At the PBE0 level, CsRbLi2Mg2O4 in Cm, #8 (remark: doubtful: it includes the strain energy of another functional's geometry) shows an excess enthalpy over a mechanical mixture of C2/m CsLiMgO2 and C2/m RbLiMgO2 of 3.829 meV atom⁻¹.